formula, symmetry, system, theory, "migration barrier for Be by vacancies along the easiest path, by a learned potential [eV]"
Be3As2, I-42d, "ion: Be, by: vacancy, directions: 1", a learned potential (on structures that it relaxed and DFT didn't), 0.47